Computed values

monoclinic HfO2, complex of a sulfur-on-oxygen substitution and interstitial hydrogen (S_O–H_i), 3-fold Hf-coordinated O site, mean distance 2.08 Å, total magnetic moment 0 μB for q = +1 and 1 μB for q = 0 by HISS (remark: one charge is never the lowest (negative U); such values missed their lab check) => vertical optical transition energy for electron ionization at q = 0 1.54 eV
polar orthorhombic (Pca21) ZrO2 with Mg on 6.25% of the cation sites and Ta on 12.5% of the cation sites, cell and ions relaxed to zero stress, single Zr26Ta4Mg2O64 SQS cell by LDA (remark: not checked against measurements) => lattice parameter a 5.194 Å, b-axis length 4.984 Å, lattice constant c 5.009 Å
amorphous gallium-zinc oxide (5:1 Ga:Zn), O atom (bonded to 2 Ga and 2 Zn; 3.34 Å from the defect) at an O vacancy (charge 0; the missing O was bonded to 3 Ga; nearest metals Ga at 1.6 Å, Ga at 1.7 Å, Ga at 2.3 Å, Ga at 3.2 Å and Ga at 3.3 Å) by r2SCAN (remark: such values missed their lab check; a learned potential made the glass; includes a lasting rearrangement of the glass) => nuclear quadrupole coupling constant C_Q of ¹⁷O -3.50 MHz, η (EFG) 0.67
bare (111)-oriented rhodium surface, C atom (bonded to H and 2 C, and to Rh of the surface; one of 4 alike) of intact adsorbed CpH, at a coverage of 1.01/nm² by PBEsol ΔSCF on r2SCAN+rVV10 geometries (remark: not checked against measurements) => core-level C 1s binding-energy shift (relative to C bonded to H and 2 C in gaseous CpH, a mean over 4 such atoms, after adding the adsorbate-free surface's work function) -1.14 eV
amorphous In-Ga oxide (In:Ga = 1:5), Ga atom (bonded to 4 O; 2.82 Å from the defect) at interstitial H (charge -1; as a hydroxyl; nearest metals Ga at 2.3 Å, Ga at 2.8 Å, Ga at 2.8 Å, Ga at 2.8 Å and Ga at 3.2 Å) by HSE06 on r2SCAN geometries (remark: such values missed their lab check; a learned potential made the glass; the structure isn't a minimum in HSE06; metals trap two of the electrons, and in HSE06 such forms are almost never as stable as charge +1; the sign means little, as η is near 1) => C_Q (e²qQ/h) of ⁷¹Ga -14.8 MHz
[CuBr2]- in aqueous media, linear, spin multiplicity 1 by ωB97M-V/SMD//B3LYP-D4 with no outer waters => Cu charge in Knizia's intrinsic atomic orbital scheme 0.55 e, average Br ligand charge (IAO) -0.78 e
hexagonal La2O3 (P-3m1), cobalt-on-lanthanum substitution (Co_La), spin-polarized, total moment 3 μB at charge state -1 and 2 μB at charge state -2, not the lowest-energy structure but a metastable one at charge state -2 by HSE06 (remark: it has rearranged away from the named sites; one vibration describes it poorly; such values missed their lab check) => electron–phonon coupling strength (Huang–Rhys factor) in charge state -1, from the geometry of charge state -2 45, effective phonon energy at charge -1, -1/-2 configuration coordinate 34 meV, effective phonon energy at charge -2, -1/-2 configuration coordinate 18 meV
α-Ga2O3 (R-3c), iridium-on-gallium substitution (Ir_Ga), atoms exchanged with reservoirs of the pure elements by rev-vdW-DF2 with HSE06 band edges (remark: not checked against measurements) => defect formation energy at mid-gap 3.85 eV, defect charge state q (E_F at midgap) 1 e
reaction [Sb(OH)6]⁻(aq) + C6H8O7(aq) ⇌ [Sb(C6H5O7)(OH)3]⁻(aq) + 3 H2O, ligand, in any protonation state: citrate by LC-ωPBE-D3(BJ)/SMD//B3LYP-D4 with no outer waters (remark: not checked against measurements, and ωB97M-V/SMD's mean absolute error on binding constants is 9.3 log units) => common logarithm of the reaction equilibrium constant at 25 °C 12.9
bare (110)-oriented tantalum surface, N atom (in H3N2; bonded to H and N, and to 2 Ta of the surface) of the adsorbed product of the step N2H4 → NHNH2* + H* (N2H4 dissociates at a bond to H), at a coverage of 0.81/nm² by RPBE ΔSCF on r2SCAN+rVV10 geometries (remark: the product may have lower forms) => BE(N 1s) relative to the Fermi edge with single-line experimental calibration 399.23 eV
the reaction SiHCl3* → SiHCl2* + Cl* on Si-terminated CoSi2(111) precovered with 9.0 Cl per nm², 1.12 nm² cell by rev-vdW-DF2 (remark: not checked against measurements; the surface itself rearranges; the layer rearranges into a higher form than its reference, and a lower one may exist; may include a further rebuilding of the surface) => ΔE of reaction with adsorbates at infinite separation 1.71 eV
ordered Hf0.5Zr0.5O2 (Pc), complex of a tungsten-on-hafnium substitution and a zirconium vacancy defect (W_Hf–v_Zr), polar orthorhombic phase, Hf and Zr in alternate (001) planes, charge -1, spin 1/2, about C1 symmetry, nucleus: Zr with 7 O at 2.04 to 2.31 Å, 3.22 Å from the atom with the most spin by DD-PBE0 on HSE06 geometries (remark: this charge is never the stable one; the sign means little, as η is near 1) => ⁹¹Zr quadrupole coupling constant C_Q 15.9 MHz
reaction Al(CH3)3* → Al(CH3)2* + CH3* on Al-terminated γ-TiAl(110) precovered with 17.5 Al per nm², surface cell area 1.37 nm² by r2SCAN+rVV10//rev-vdW-DF2 (remark: this method puts whole depositions too far uphill; an adsorbed state may be short-lived; the slab's lower magnetic state isn't used) => ΔE of reaction with adsorbates at infinite separation 0.03 eV
substitutional gold on an zirconium site in a-Zr41Si11N48, averaged over sites by PBEsol on r2SCAN geometries (remark: not checked against measurements; a learned potential made the glass; some hops differ from the host atom's; only 2 sites gave a value; sites were chosen for an easy hop of the host's atom) => binding energy with an adjacent zirconium vacancy, positive when binding is favorable -0.54 eV, vacancy-mechanism activation energy referenced to Zr self-diffusion, ΔE_m − E_b with E_b positive for attraction -1.81 eV
Pd at the coincidence interface of Rh(111) with β-Si3N4(0001), substituting on the most open Rh site, one solute atom per 1.56 nm², matched at 25:3 surface cells, rotated by 30°, Si3N4 strained by 2% and 2% by r2SCAN (remark: not checked against measurements; an idealized interface, with no sites tried inside the Si3N4) => energy of the segregated solute minus that of the solute on a substitutional site in bulk Rh -0.51 eV
TaN (Fm-3m), unsupported (110) film with a thickness of 1.87 nm, made, 12-layer slab by RPBE on rescaled r2SCAN geometries (remark: this method missed its lab check on elements' work functions) => work function 4.06 eV
In–As bond oxidation in In(OH)2(H2O)-AsH2 (InAs cluster model) by aqueous H2O2, 2 more waters included explicitly, 1 mol dm⁻³ etchant, oxidation proceeds stepwise by B3LYP-D4/C-PCM (remark: this method missed its lab check; the metal has fewer neighbors than in many solids, so may react far more easily than its film; the metal may hold too few waters; ωB97M-V's barriers on metals are below measured ones) => increase in Gibbs energy at 25 °C across the pair of points setting the barrier in ωB97M-V 114.2 kJ/mol
AlTiN2 (I4_1/amd), Br bound to the Ti vacancy by RPBE on rescaled r2SCAN geometries (remark: not checked against measurements; the small cell strains the interstitial, raising its energy; the lone vacancy reconstructs, with one Al atom moved from its own site to a site of Ti) => log10 of the vacancy-to-host-atom ratio at which half of the bromine is trapped at 100 °C -26.2, log10 of the vacancy-to-host-atom ratio at which half of the bromine is trapped at 400 °C -14.4, log10 of the vacancy-to-host-atom ratio at which half of the bromine is trapped at 800 °C -9.0
an SnS-type monolayer of PbGeTe2 (Ge and Te above, Pb and Te below), in a form with the polar displacement turned along the zigzag axis, on the polar form's lattice by r2SCAN+rVV10 (remark: not checked against measurements) => relative energy (polar phase set to zero) 92.74 meV per 4-atom cell
H-terminated Si(110) (one H per surface Si atom), etch step H2O2(g) → H2O (near the surface, with no covalent bond to it) + O (on the site's own Si and its neighbour Si), with the surface's Si-Si (the named bond) parted (the first reaction of H2O2 near the Si-Si chain bond of (*Si)(*SiH)2Si(OH)), 1.25 nm² surface cell by HSE06-D3(BJ)//r2SCAN+rVV10 (remark: not checked against measurements) => adsorption energy ΔE_ads of the unreacted species (more negative = more strongly bound) -0.35 eV, ΔE_rxn from isolated reactants to product -4.99 eV
a-In–Ga–Zn–O with cation ratio In:Ga:Zn = 2:1:2, O atom (of a hydroxyl; neighbours Zn at 2.06 Å (which has 4 O), In at 2.17 Å (6 O), In at 2.36 Å (4 O); H at 0.993 Å; 0.99 Å from the defect) at interstitial H (charge -1; as a hydroxyl; nearest metals In at 2.6 Å, Zn at 2.6 Å, Zn at 2.6 Å, In at 2.7 Å and In at 2.8 Å) by r2SCAN ΔSCF (remark: a learned potential made the glass; it may ionize in a larger cell; metals trap two of the electrons, and in HSE06 such forms are almost never as stable as charge +1; without the cell's charged background, about 0.2 eV higher per unit of positive charge) => ΔBE(O 1s) relative to the O mean in the defect-free film 0.86 eV
SiI3-elimination step cyclo[CH(SiI3)CHCHCHCH]* → (Cp)* + SiI3* on a Mo/Si-terminated tetragonal MoSi2(110) slab by optB88-vdW//rev-vdW-DF2 (remark: the same calculation in rev-vdW-DF2 missed its lab check; the path may rise further; only an estimate, as no saddle converged) => forward barrier E_a,fwd, referenced to the adsorbed reactant 0.30 eV, transition-state energy relative to the gas-phase reactant -2.73 eV
Cr/β-Mo2N(001) (single adatom, clean surface) by rev-vdW-DF2 => d_min(adatom–Mo) at the lowest-energy adsorption site 2.73 Å, perpendicular height over the clean surface's highest atom, in the most favorable site 1.47 Å, atoms-in-molecules (AIM) charge at the lowest-energy site 0.20 e, absolute Hirshfeld spin moment of the adatom at its most stable site 3.92 μ_B
wurtzite GaN (P6_3mc), complex of a manganese-on-gallium substitution and a sulfur-on-nitrogen substitution (Mn_Ga–S_N), ground-state structure at each charge state q by DD-r2SCAN (remark: not checked against measurements) => P_min (q = 0), lowest principal value of the elastic dipole tensor P_ij (P > 0 for expansion) 18.3 eV, middle principal value of the elastic dipole tensor P_ij at q = 0 (positive = expands the crystal) 21.0 eV, largest eigenvalue of the defect force-dipole tensor at charge 0 (positive when the defect expands the lattice) 21.5 eV